## 5-layer stack of WS2 in AbA CaC AbA BcB CbC stacking, stacking listed bottom to top, anions in uppercase
LDA results
remark: not checked against measurements; the LDA lacks long-range dispersion
interlayer binding energy Eb per interface: 12.24 meV/Å^2

## antiparallel vdW heterojunction of 1L PtSe2 on 1L ZrS2 during interlayer slip from AbC-AcB to AbC-BaC, site order bottom to top, uppercase = anion, coherently strained layers
rev-vdW-DF2 results
remark: not checked against measurements; sensitive to the choice of valence shells
interlayer binding energy (in AbC AcB stacking): 19.13 meV/Å²
sliding barrier (out of AbC AcB stacking): 23.16 meV per unit cell
sliding barrier per area (out of AbC AcB stacking): 1.968 meV/Å²
sliding barrier (out of AbC BaC stacking): 6.53 meV per unit cell
peak interlayer shear stress (out of AbC AcB stacking): 385 MPa

## α-In2Se3 homobilayer (both tetrahedrally coordinated sides at the interface) switching from AcBbA BcCaB to AcBbA CaAbC by interlayer sliding, strain: +4% biaxial, stacking order: bottom → top, anions: uppercase
LDA results
remark: not checked against measurements; the LDA lacks long-range dispersion
interlayer binding energy Eb: 11.32 meV/Å^2

## 5-layer stack of MoS2 in AbA CaC BcB CbC BaB stacking, stacking listed bottom to top, anions in uppercase
LDA results
remark: not checked against measurements; the LDA lacks long-range dispersion
interlayer binding energy Eb per interface: 12.65 meV/Å^2

## 5-layer stack of BN in Ab Ba Ac Cb Bc stacking, stacking listed bottom to top, anions in uppercase
LDA results
remark: not checked against measurements; the LDA lacks long-range dispersion
interlayer binding energy Eb per interface: 10.14 meV/Å^2

## bilayer of H-MoSTe (S-Mo-Te from the bottom) on MoSe2 sliding from AbA BaB to AbA CbC stacking, site order bottom to top, uppercase = anion, coherently strained layers
r2SCAN+rVV10 results
remark: not checked against measurements
interlayer binding energy for AbA BaB stacking: 21.67 meV/Å^2
energy barrier for sliding out of AbA BaB stacking: 18.74 meV per unit cell
energy barrier per unit area for sliding out of AbA BaB stacking: 1.957 meV/Å^2
interlayer sliding barrier starting from AbA CbC stacking: 9.96 meV per unit cell
max. interlayer shear stress (initial stacking AbA BaB): 453 MPa

## stack of MoS2, MoS2 and WS2 (bottom to top) in AbA BcB AbA stacking, site order bottom to top, uppercase = anion, coherently strained layers
LDA results
remark: not checked against measurements; the LDA lacks long-range dispersion
interlayer binding energy Eb per interface: 12.64 meV/Å^2

## monolayer GaS on a polar monolayer of α-In2Se3-type Ga2S3, 1×1 on 1×1 cells, the polar layer strained to fit, the polar layer's dipole away from GaS, which lies on its sixfold side
optB86b-vdW results
remark: not checked against measurements
interlayer binding energy Eb: 19.95 meV/Å^2
perpendicular distance between facing atomic planes of neighbouring layers: 3.080 angstrom
ΔV (vacuum above minus vacuum below): -1.389 V